Computed values

We ran r²SCAN on HfTaNbN3 (space group P3m1) (lattice fixed to that of TiTaNbN3) and found that its DOS near EF (about ±0.2 eV) is 0.362 states/eV per atom.
When CdBiP (space group C2) is calculated with PET-OMat-S (machine-learned potential), the lowest Γ-point phonon frequency excluding acoustic modes (imaginary reported as negative) is 36.11 cm-1.
When HfZrVN2 (space group Cm) (on the lattice of HfZrTiN2) is calculated with AM05, the DOS near EF (about ±0.2 eV) is 0.431 states/eV per atom.
We ran SOGGA on TiTaCr4 (space group F-43m) and found that its volume is 13.1 Å^3/atom.
As measured, NpMn2 (cubic Laves phase (MgCu2 type), Fd-3m) has an ordered moment of 0.3 μB (for Np, neutron diffraction or Mössbauer). We ran PBEsol on NpMn2 (space group Fd-3m) (remark: doubtful) and found that its DOS near EF (about ±0.2 eV) is 2.078 states/eV per atom, its spin polarization around the Fermi energy is -5.35 % and its largest local spin magnetic moment μ_spin is 1.946 μ_B.
When Ta6AlGa (space group P-4m2) is calculated with r²SCAN, the ΔHf is -0.14 eV atom⁻¹.
We ran LAK on ZnIn2S2TeSe (space group P1) (remark: doubtful: it includes the strain energy of another functional's geometry) and found that its ΔHf is -0.79 eV atom⁻¹.
We ran LDA on TaCo4Cu (space group F-43m) (under biaxial strain of +4.5% in the (001) plane) and found that its DOS near EF (about ±0.2 eV) is 1.365 states/eV per atom, its spin polarization around the Fermi energy is -54.71 % and its largest local spin magnetic moment μ_spin is 0.874 μ_B.
We ran r²SCAN-L on Co3Ni (space group P-6m2) (under biaxial strain of +1% in the (0001) plane) and found that its theoretical band-gap energy is 0.00 eV.
When GeH3Cl (space group Cmc21) (-1% biaxial strain in the (001) plane) is calculated with r²SCAN+D3(BJ), the CBM effective mass is 0.55 mₑ.
When RbZnAuTe2 (space group Cmme) (+1.2% biaxial strain in the (010) plane) is calculated with r²SCAN, the E(ε) − E(0) is 0.850 meV atom⁻¹ and the avg. in-plane stress (+ = tension) is 0.374 GPa.
When fcc Ir (under biaxial strain of +3% in the (110) plane) is calculated with MS2, the DOS near EF (about ±0.2 eV) is 0.960 states/eV per atom, the avg. Fermi velocity vF is 7.460 10⁵ m/s, the E(ε) − E(0) is 61.76 meV atom⁻¹ and the avg. in-plane stress (+ = tension) is 22.47 GPa.
When ScAsTe (space group P4/nmm) is calculated with HSE06, the ΔHf is -1.11 eV atom⁻¹.
We ran HSE06+D3 on AgAuCl4 (space group C2/m) (+4.5% [001] uniaxial strain) and found that its theoretical smallest valence-to-conduction band gap at the same k-point is 2.241 eV, its E(ε) − E(0) is 1.950 meV atom⁻¹ and its σ_uniaxial (tensile > 0) is 0.524 GPa.
When CoCu3Al8 (space group C222) is calculated with MACE-MPA-0 (machine-learned potential), the bulk modulus K is 111 GPa.
We ran r²SCAN-L on Pd5Ag2As (space group I4/mmm) (under biaxial strain of -0.75% in the (110) plane) and found that its theoretical band-gap energy is 0.00 eV.
When MgCu2HfTe4 (space group I-42m) is calculated with PBEsol, the volume is 29.1 Å^3/atom.
When La2CoPtC (space group P4/mmm) is calculated with HSE06, the theoretical band-gap energy is 0.00 eV.
We ran PBEsol on NbMo5N3 (space group P3m1) and found that its theoretical band-gap energy is 0.00 eV.
When Pt2ZnPb2 (space group P-3m1) is calculated with PBEsol, the volume is 21.4 Å^3/atom.
When Hf6CuTeSe (space group P-6) is calculated with HISS+SOC, the theoretical band-gap energy is 0.00 eV.
We ran PBEsol on RbInAs (space group C2/m) and found that its isotropic aggregate VS is 1.391 km/s and its θD^el is 145.7 K.
When PbSnTe2 (space group P4/mmm) is calculated with r²SCAN, the volume is 33.7 Å^3/atom.
When Pd4AuCuSn2 (space group Pmmm) (under biaxial strain of -4.5% in the (001) plane) is calculated with r²SCAN, the lattice parameter a is 3.769 angstrom, the unit-cell edge length b is 3.822 angstrom, the lattice constant c is 8.721 angstrom, the D_calc is 12.21 g cm⁻³, the mean nearest-neighbour distance is 2.691 angstrom and the shortest Sn–neighbor distance in the first coordination shell is 2.698 angstrom.